{"formula": "CuHf2Sb3", "sg": "P-4m2", "xc": "DFT-PBEsol", "remark": "without LO-TO splitting", "ω_max(Γ) [cm-1]": 176}
{"formula": "InRuAs", "sg": "#189", "xc": "DFT-r2SCAN", "atomic volume [Å³/atom]": 17.5}
{"formula": "Ti2Ag", "sg": "#139", "xc": "DFT-HSE06", "DOS within ~0.2 eV of EF [states/eV per atom]": 0.374, "mean carrier speed at the Fermi energy [10⁵ m/s]": 5.282}
{"formula": "HfLiZn", "sg": "P-6m2", "case": "on the lattice of HfCuZn", "xc": "HSE03", "DOS within ~0.2 eV of EF [states/eV per atom]": 0.723, "mean carrier speed at the Fermi energy [10⁵ m/s]": 3.426}
{"formula": "InAl2P2As", "sg": "I-4m2", "case": "-1.5% biaxial strain in the (110) plane", "xc": "MACE-MPA-0 (machine-learned potential)", "atomic volume [Å³/atom]": 23.1}
{"formula": "NaAg3Cl2I2", "sg": "#5", "xc": "SG4", "electron band mass [m₀]": 0.27}
{"formula": "MgNi2B2", "sg": "#139", "xc": "MACE-MPA-0 (machine-learned potential)", "atomic volume [Å³/atom]": 9.8}
{"formula": "Y6C2NO3", "sg": "#12", "case": "under 2 GPa pressure", "xc": "r2SCAN+SOC", "DOS within ~0.4 eV of EF [states/eV per atom]": 0.133}
{"formula": "SnPb3SSe3", "sg": "R3m", "xc": "DFT-HSE06", "remark": "doubtful", "electron band mass [m₀]": 0.12}
{"formula": "Zr2CdN", "sg": "#63", "xc": "DFT (LDA)", "DOS within ~0.2 eV of EF [states/eV per atom]": 0.544}
{"formula": "GaAlTe2", "sg": "#187", "xc": "rVV10", "remark": "doubtful: the gap is so narrow that the bands may be inverted", "hole eff. mass (directional harmonic avg.) [m₀]": 0.163}
{"formula": "Ba2Mg2Bi2O", "sg": "#194", "xc": "DFT-PBEsol", "hole eff. mass (directional harmonic avg.) [m₀]": 0.131, "Hill-averaged shear modulus GH [GPa]": 24.15, "aggregate Young's modulus Y (VRH) [GPa]": 60.26, "elastic stiffness constant C11 [GPa]": 71.15, "elastic stiffness constant C12 [GPa]": 33.14}
{"formula": "Ba4ZnCd", "sg": "#65", "case": "biaxially strained by -1.5% in the (001) plane", "xc": "DFT-HSE06", "calculated energy gap [eV]": 0.00}
{"formula": "Cu2SnTe3", "sg": "Cm", "xc": "DFT-r2SCAN", "atomic volume [Å³/atom]": 28.7}
{"formula": "Ir6Pb5Ge", "sg": "#155", "xc": "DFT-r2SCAN", "DOS within ~0.4 eV of EF [states/eV per atom]": 0.441, "highest Γ-point phonon frequency of the simulation cell [cm-1]": 208.3, "enthalpy of mixing ΔH_mix from the P63/mmc end members IrPb and IrGe [meV/atom]": 6.087}
{"formula": "Si7Ge9", "sg": "#156", "case": "+1.6% uniaxial deformation along [0001]", "xc": "DFT-r2SCAN", "elastic strain energy [meV/atom]": 3.261, "σ (uniaxial, tension positive) [GPa]": 3.007}
{"formula": "InGaAlN3", "sg": "#186", "xc": "DFT-r2SCAN", "static relative permittivity": 10.3}
{"formula": "GeIBr", "sg": "#31", "xc": "HISS+SOC", "calculated energy gap [eV]": 2.35}
{"formula": "3R-WS2", "sg": "R3m", "case": "+2.25% shear strain between [11-20] and [0001]", "xc": "MACE-MPA-0+D3(BJ) (machine-learned potential)", "min. optical phonon freq. at Γ (imag. as negative) [cm-1]": 276.6}
{"formula": "ScZrZn", "sg": "#129", "xc": "DFT-r2SCAN", "atomic volume [Å³/atom]": 20.6}
{"formula": "CdHgZn2Te4", "sg": "#82", "xc": "r2SCAN0", "calculated energy gap [eV]": 2.17}
{"formula": "MgCd2S2Se", "sg": "#44", "case": "under 2 GPa pressure", "xc": "DFT-HSE06", "calculated smallest direct gap [eV]": 2.496}
{"formula": "Sc2InAlN4", "sg": "P3m1", "case": "at 4 GPa", "xc": "DSH", "remark": "doubtful: the cell's symmetry or starting geometry may have kept it from a lower structure", "calculated smallest direct gap [eV]": 3.153}
{"formula": "VPt2Ni2", "sg": "C2/m", "xc": "DFT-r2SCAN", "atomic volume [Å³/atom]": 12.9}
{"formula": "TeSe3O8", "sg": "#5", "xc": "MS-B86bl", "atomic volume [Å³/atom]": 16.1}
{"formula": "Ca2Ag", "sg": "#139", "xc": "DFT-PBEsol", "direction-averaged ρλ [10⁻¹⁶ Ω m²]": 13.84, "in-plane ρλ product [10⁻¹⁶ Ω m²]": 13.66, "product of resistivity and electron mean free path along the c direction [10⁻¹⁶ Ω m²]": 14.21, "VRH Poisson's ratio": 0.287, "polycrystalline longitudinal sound velocity [km s⁻¹]": 3.687, "polycrystalline shear wave velocity [km s⁻¹]": 2.015}
{"formula": "B4CO4", "sg": "I-4", "xc": "DFT-HSE06", "calculated energy gap [eV]": 7.04}
{"formula": "HfMo5", "sg": "#123", "xc": "DFT-PBEsol", "DOS within ~0.2 eV of EF [states/eV per atom]": 0.536, "Hill-averaged shear modulus GH [GPa]": 106.2, "aggregate Young's modulus Y (VRH) [GPa]": 277.2, "elastic stiffness constant C11 [GPa]": 431.5, "elastic stiffness constant C12 [GPa]": 148.5, "elastic stiffness constant C13 [GPa]": 148.8}
{"formula": "KAu3S2", "sg": "#164", "xc": "DFT-PBEsol", "elastic stiffness constant C13 [GPa]": 10.95, "elastic stiffness constant C33 [GPa]": 17.30, "elastic stiffness constant C44 [GPa]": 7.07, "VRH Poisson's ratio": 0.336, "polycrystalline longitudinal sound velocity [km s⁻¹]": 1.804, "polycrystalline shear wave velocity [km s⁻¹]": 0.897}
{"formula": "CuGeSb", "sg": "P213", "xc": "DFT-PBEsol", "E_form [eV atom⁻¹]": 0.12}
{"formula": "Cs2PoBrCl5", "sg": "#107", "xc": "DFT (LDA)", "atomic volume [Å³/atom]": 30.3}
{"formula": "In2Ga2NSb3", "sg": "#156", "case": "+1.2% shear, axes [11-20] and [0001]", "xc": "DFT-r2SCAN", "mean NN distance [angstrom]": 2.475, "shortest bond length from In to its first coordination sphere [angstrom]": 2.144, "maximum distance from In to its first-shell neighbors [angstrom]": 2.476}